Computed values

When CuNb₂HSe₂S₂ (No. 51) is calculated with r2SCAN with independent particles and HSE06's gap, at long wavelengths, the long-wave birefringence by independent particles is 0.322 and the long-wave refractive index by independent particles is 3.48.
We ran Boltzmann equation in PET-MAD, on a structure that the potential relaxed and DFT didn't on CuCdBeGaTe4 (I-4) (temperature: 300) and found that its share of the lattice thermal conductivity that is tunnelling between modes at 300 K by the Boltzmann equation in a learned potential is 0.70 %, its share of the heat-carrying phonons' scattering that is by four-phonon collisions at 300 K by the Boltzmann equation in a learned potential is 13.1 %, its free path beyond which half of the heat is carried at 300 K by the Boltzmann equation in a learned potential is 200.9 nm, its lattice thermal conductivity along a at 300 K by the Boltzmann equation in a learned potential is 8.37 W/(m K), its lattice thermal conductivity along b at 300 K by the Boltzmann equation in a learned potential is 8.37 W/(m K) and its lattice thermal conductivity along c at 300 K by the Boltzmann equation in a learned potential is 7.11 W/(m K).
We ran r²SCAN on ZnAlPSe (No. 160) and found that its bulk modulus is 77 GPa.
We ran r²SCAN on ordered Hf₀.₅Zr₂.₅N₄ (No. 11) and found that its bulk modulus is 209 GPa.
When Ba₃Bi₄O₁₂ (No. 229) is calculated with r²SCAN, the shear modulus is 74 GPa and the Young's modulus is 185 GPa.
When Tb₃PSe₂ (No. 71) is calculated with r2SCAN, for the best-conducting or the mean polarisation, the energy of the lowest plasmon for the best-conducting or the mean polarisation is 2.09 eV.
When MgNi₃O₇ (No. 148) is calculated with r2SCAN+U, the formation energy is -1.12 eV per atom.
When Cu₃PSe₃S (No. 8) is calculated with r²SCAN, the net magnetic moment is 0.00 μB per atom.
When MgRu₂O₆ (No. 136) is calculated with r²SCAN, the formation energy is -1.53 eV per atom.
We ran r²SCAN on CoNi₄Pd₄ (No. 139) and found that its volume is 12.8 Å³ per atom.
We ran Boltzmann equation in r2SCAN on ScMo(BO₃)₂ (No. 148) (temperature: 300) (remark: without scattering by spins) and found that its mean lattice thermal conductivity in r2SCAN at 300 K is 21.1 W/(m K), its lattice thermal conductivity in its worst direction at 300 K by the Boltzmann equation in r2SCAN is 17.71 W/(m K) and its ratio of the best direction's lattice thermal conductivity to the worst's at 300 K by the Boltzmann equation in r2SCAN is 1.28.
We ran r²SCAN on ZrCr₂ (101) (No. 141) and found that its surface energy is 2.03 J/m².
When Sc₃CS₂ (131) (No. 12) is calculated with r²SCAN, the work function is 2.88 eV.
We ran strained cells' levels (r2SCAN, without spin-orbit coupling) on BaSn₇S₈ (No. 8) (temperature: 600, bands: hse06, carriers: holes, doping: 19) and found that its holes' deformation potential is 3.0 eV.
We ran r²SCAN on SrLaRu₂O₆ (No. 31) and found that its net magnetic moment is 0.30 μB per atom.
We ran Meep, on r2SCAN+U with the gap of HSE06 on WReO₄ (No. 18) and found that its wire-grid extinction ratio at 365 nm is 24.0 dB and its wire-grid transmittance at 365 nm is 67 %.
We ran r²SCAN on MnCN2 (P63/mmc) and found that its shear modulus is 34 GPa and its Young's modulus is 92 GPa.
We ran HSE on B₂AsP (No. 112) and found that its calculated band gap is 1.83 eV.
We ran r2SCAN+U on NaCu₃O₂ (No. 166) and found that its bulk modulus is 74 GPa.
We ran GGA-PBEsol on Cu₃Al (110) (No. 139) and found that its surface energy is 1.82 J/m².
We ran r²SCAN on AlIr₂O₆ (No. 60) and found that its shear modulus is 106 GPa and its Young's modulus is 277 GPa.
We ran rev-vdW-DF2 on TiNbS₄ (No. 12) and found that its volume is 18.9 Å³ per atom.
We ran r²SCAN on Tm₃S₄ (101) (No. 12) and found that its surface energy is 0.53 J/m².
When alpha-germanium(II) sulfide is calculated with r2SCAN+D4, the bulk modulus is 28 GPa. In the lab, it shows a bulk modulus of 40.7 GPa (alpha-SnS type).